First-principles data

(110) superlattice composed of the perovskites SrTiO<sub>3</sub> and SrHfO<sub>3</sub>, repeating sequence of 1 then 1 cation planes, unstressed cell by r2SCAN+rVV10 (remark: not checked against measurements) -> energy relative to 0.5 perovskite SrTiO3 + 0.5 perovskite SrHfO3 86.1 meV per formula unit